Calculated properties

| crystal | system | functional | remark | result |
|---|---|---|---|---|
| freestanding (010)-oriented monoclinic Hf0.5Zr0.5O2 (P21/c) thin film with a thickness of 6 cation layers | Hf and Zr ordered on alternating planes, unpassivated | r2SCAN+rVV10 | not checked against measurements; the k-mesh can miss a band edge | electron affinity (EA) based on the bulk conduction band edge, averaged over the top and bottom surfaces 3.90 eV |
| a free-standing (011) film of 8 cation layers cut from polar orthorhombic (Pca21) HfO2 | polar axis c, with 3 × (O replaced by NH) on each face per 37 Å² cell | r2SCAN+rVV10 | not checked against measurements; sensitive to the arrangement of H; the k-mesh can miss a band edge | electron affinity E_vac − EC (bulk EC, surface with positive bound polarization charge) -0.10 eV; electron affinity from the bulk CBM at the negative polar surface 1.22 eV |
| unsupported (010) nanosheet comprising 6 cationic layers of antipolar Pbca-ZrO2 | Miller indices referred to a 10.1 × 5.3 × 5.1 Å cell, under -3% biaxial strain, clean surfaces | one-shot HSE06 on r2SCAN+rVV10 orbitals and geometries | not checked against measurements; the k-mesh can miss a band edge | electron affinity (EA) based on the bulk conduction band edge, averaged over the top and bottom surfaces 3.33 eV |